First-principles data

YSc4N5 (R-3m, #166), under uniaxial strain of +1% in the [1-100] direction; GGA-PBEsol; strain energy per atom: 1.263 meV/atom; σ (uniaxial, tension positive): 3.567 GPa
GeSn8C (R3m, #160); GGA-PBEsol; average volume per atom: 30 A^3/atom
Sm3InO (Pm-3m, #221); GGA-PBEsol; magnetic moment per atom: 3.5 Bohr magnetons per atom
W2CrMn (Fm-3m); r2SCAN+SOC; average DOS within approximately ±0.2 eV of the Fermi level: 0.743 states/eV per atom
tetragonal SrSnO3 (I4/mcm), at 6 GPa; r2SCAN0; calculated VBM–CBM gap: 5.2 eV; vs observed: SrSnO3 (perovskite, Pnma) at ambient pressure: optical gap = 4.06 eV
In4GaP4Sb (R3m); r²SCAN; lattice constant a: 4.198 Å; lattice parameter c: 51.81 Å; density ρ: 4.880 g/cm³; avg. NN distance r_NN: 2.528 Å
Fe2PtPd (Pmmm); PET-OMat-S (machine-learned potential); average volume per atom: 13 A^3/atom
BaEuCu2Se2F2 (P4mm, #99); WC; magnetic moment per atom: 0.9 Bohr magnetons per atom
MgCd2Te3 (C2, #5), +3% shear, axes [100] and [010]; TASK; conduction-band effective mass: 0.14 m₀
Ba5Bi2OTe (P4/mmm, #123); MACE-MPA-0 (machine-learned potential) (remark: without LO-TO splitting); highest phonon wavenumber at q = 0 (without LO–TO splitting): 155 1/cm
YScCu2O4 (P-3m1, #164), -3.6% biaxial strain parallel to (0001); PBEsol+U; calculated VBM–CBM gap: 2.7 eV
ordered InP0.75As0.25 (R3m, #160); GFN1-xTB (tight binding); average volume per atom: 27 A^3/atom
ScVTa2O8 (P2), +3% biaxial strain in the (001) plane, other dimensions held; GGA-PBEsol; magnetic moment per atom: 0.2 Bohr magnetons per atom
Ag3VSe4 (Imm2, #44); BEEF-vdW; average DOS within approximately ±0.4 eV of the Fermi level: 0.304 states/eV per atom; spin polarization P close to the Fermi level: -6.00 %; maximum site-projected spin moment: 0.603 μ_B
KLaZr2O6 (Amm2, #38); BLYP; conduction-band effective mass: 0.74 m₀
Cs4Cu2PSb (Amm2, #38); evGW@r2SCAN; calculated VBM–CBM gap: 2.1 eV